{"compound": "hexagonal BN", "system": "Sn on the B site (Sn_B)", "method": "HSE06", "nearest-neighbor Sn-N distance (charge state +1) [Å]": 1.91, "tin displacement from the lattice site in the +1 charge state [Å]": 1.16, "nearest-neighbor Sn-N distance (charge state 0) [Å]": 1.96, "tin displacement from the lattice site in the 0 charge state [Å]": 0.98, "nearest-neighbor Sn-N distance (charge state -1) [Å]": 2.05, "tin displacement from the lattice site in the -1 charge state [Å]": 0.85}
{"compound": "ordered Sc₀.₁₂₅Al₀.₈₇₅N", "space_group": "Cm, monoclinic", "system": "Sn on the Al site (Sn_Al), chemically ordered alloy, 2a site, 4 N neighbors, mean bond length 1.91 Å", "method": "HSE06", "nearest-neighbor Sn-N distance (charge state +1) [Å]": 2.01, "tin displacement from the lattice site in the +1 charge state [Å]": 0.03, "nearest-neighbor Sn-N distance (charge state -1) [Å]": 2.11, "tin displacement from the lattice site in the -1 charge state [Å]": 0.24, "nearest-neighbor Sn-N distance (charge state -2) [Å]": 2.27, "tin displacement from the lattice site in the -2 charge state [Å]": 0.26}